According to r2SCAN, a Ga atom (bonded to 4 O; 3.15 Å from the defect) at an O vacancy holding one H (charge -1; as H on metal; the missing O was bonded to 2 In and 1 Ga; nearest metals Ga at 1.8 Å, In at 2.2 Å, In at 2.5 Å, Ga at 3.2 Å and In at 3.5 Å) in underdense amorphous InGaZnO4 of density 5.24 g/cm³ (remark: such values missed their lab check; a learned potential made the glass; metals trap two of the electrons, and in HSE06 such forms are almost never as stable as charge +1; includes a lasting rearrangement of the glass) has a ⁷¹Ga NMR quadrupolar coupling parameter C_Q of -17.2 MHz and an electric-field-gradient (EFG) asymmetry η of 0.22.
At the r2SCAN level, a Ga atom (bonded to 5 O at 1.82 to 2.23 Å) in non-crystalline Ga2O3 (defect-free, quenched sample 1) (remark: such values missed their lab check; a learned potential made the glass; the sign means little, as η is near 1) shows a ⁷¹Ga NMR quadrupolar coupling parameter C_Q of -11.2 MHz and an electric-field-gradient (EFG) asymmetry η of 0.99.